First-principles data

compound, space group, theory, remark, net moment [μB/atom]
ReRuAl, #99, PBEsol, -, 0.0
LiPdH3, #221, PBEsol, -, 0.0
Mn2IrBe3, P63/mmc, r2SCAN, -, 0.0
SrPbNdCoTi2O9, #158, r2SCAN+rVV10, 4f moments left out, 0.0
K4(O2)Br2, I4/mmm, r2SCAN+rVV10, -, 0.0
ZnBi2, P41212, r2SCAN, -, 0.0
GeNbTe, #129, r2SCAN+rVV10, -, 0.0
CdCr2Te3, #119, r2SCAN+rVV10, -, 1.3
WTc2H, Immm, vdW-DF-cx, -, 0.0
ReAlSi, #107, HSE06, -, 0.0
MgNb6O16, #2, PBEsol, -, 0.0
HfTa3C4, #164, r2SCAN, -, 0.0